crystal & case & functional & remark & kinetic energy of the Si(OH) centre-of-mass motion normal to the surface after 55.2 fs [eV] & kinetic energy of the Si(OH) centre-of-mass motion normal to the surface after 66.03 fs [eV] & kinetic energy of the Si(OH) centre-of-mass motion normal to the surface after 80.16 fs [eV] \\
\hline
rearranged amorphous SiO2 with OH & recoil ejection of Si(OH) from the surface, 1.45 nm² cell, 0 K, one simulation of a 25.65 eV kick along the outward normal to the whole Si(OH) unit, which is anchored by 3 Si-O bonds and whose Si sits 1.69 Å below the top atom & r2SCAN molecular dynamics & a learned potential made the glass & 4.12 & 3.62 & 3.20 \\